Computed values

GaAs–GaP mixed crystal with 40% GaP and Be impurities at a density of 10^15.4 cm⁻³ (growth conditions: 600 °C, anion share 0.7)
functional: our DFT code (r2SCAN)
common logarithm of the number of holes per cubic centimeter: 15.40
acceptor binding energy: 0.0278 eV
dopant chemical potential relative to saturation: -1.23 eV

CuGaSe2 with 50% CuInSe2, doped with 10^15 cm⁻³ Li, grown at 350 °C with anion share 1 and copper share 1
functional: VASP (PBEsol with hybrid band edges)
common logarithm of the number of holes per cubic centimeter: 16.38
log₁₀ of the charge carried by compensating defects in e per cm³: 19.08
dopant chemical potential relative to saturation: -0.825 eV

Zn-doped GaSe (10^18 cm⁻³) grown at 450 °C with an anion share of 0.9
functional: VASP (PBEsol with hybrid band edges)
common logarithm of the number of holes per cubic centimeter: 15.64
acceptor binding energy: 0.239 eV
log₁₀ of the charge carried by compensating defects in e per cm³: 17.22
log10 concentration at the solubility limit (at./cm³): 15.81
dopant chemical potential relative to saturation: 0.515 eV

silicon grown at 400 °C under a hydrogen partial pressure of 10^−3.5 bar with aluminum and arsenic concentrations of 10^16 and 10^18.1 cm⁻³ respectively
functional: VASP (PBEsol with hybrid band edges)
common logarithm of the number of holes per cubic centimeter: 3.112
acceptor binding energy: 0.0327 eV
log10 concentration at the solubility limit (at./cm³): 14.28
dopant chemical potential relative to saturation: 0.115 eV

Be-doped BAs (10^18.25 cm⁻³) grown at 900 °C with an anion share of 1
functional: VASP (PBEsol with hybrid band edges)
common logarithm of the number of holes per cubic centimeter: 18.09
acceptor binding energy: 0.0474 eV
dopant chemical potential relative to saturation: -0.462 eV

1700 °C-grown diamond (C) B-doped to 10^19.65 cm⁻³
functional: VASP (PBEsol)
common logarithm of the number of holes per cubic centimeter: 18.68
dopant chemical potential relative to saturation: -0.613 eV

4H polytype of SiC containing 10^16.2 Al dopant atoms/cm³ after 1400 °C growth in a 10^−4 bar hydrogen ambient with anion share 0.9 followed by annealing at 1250 °C
functional: VASP (PBEsol with hybrid band edges)
remark: hydrogen from H2 or its compound with the anion, whichever gives it the lower chemical potential
common logarithm of the number of holes per cubic centimeter: 14.81
acceptor binding energy: 0.354 eV
log10 concentration at the solubility limit (at./cm³): 19.00
dopant chemical potential relative to saturation: -1.57 eV

Li-doped ZnTe (10^17.33 cm⁻³) grown at 1000 °C with an anion share of 0.98
functional: VASP (PBEsol with hybrid band edges)
common logarithm of the number of holes per cubic centimeter: 17.92
acceptor binding energy: 0.0447 eV
log10 concentration at the solubility limit (at./cm³): 21.08
dopant chemical potential relative to saturation: -0.929 eV